Calculated properties

La1 Na1 O1 S1 in P4/nmm by DFT (PBE) (remark: doubtful: the pseudopotential, basis or grid may have caused an error) => lowest optical phonon at the zone centre (negative if imaginary) -328.6 cm⁻¹
Hf2TiC2O in I4/mmm by SevenNet-0 (machine-learned potential) => lowest optical phonon at the zone centre (negative if imaginary) 110.5 cm⁻¹
C in R-3m, -1% uniaxial strain along [11-20] by DFT-LDA => lowest optical phonon at the zone centre (negative if imaginary) 14.33 cm⁻¹
Ge1 O8 Si1 Sn2 in Pmmm by rigid-ion Morse (force field) => lowest optical phonon at the zone centre (negative if imaginary) -176.3 cm⁻¹
ordered Mg3P0.5As1.5 in R-3m by SevenNet-0 (machine-learned potential) => lowest optical phonon at the zone centre (negative if imaginary) 46.68 cm⁻¹
ordered W0.5Mo0.5 in Cmme, ε_biax = -2% in the (010) plane by MACE-MPA-0 (machine-learned potential) => lowest optical phonon at the zone centre (negative if imaginary) 116.0 cm⁻¹
Mn1 Ni1 Pb1 Rh1 in F-43m by RPBE => lowest optical phonon at the zone centre (negative if imaginary) 120.1 cm⁻¹
wurtzite ZnO in P63mc, -1.6% biaxial strain in the (0001) plane by SevenNet-l3i5+D3(BJ) (machine-learned potential) => lowest optical phonon at the zone centre (negative if imaginary) 84.77 cm⁻¹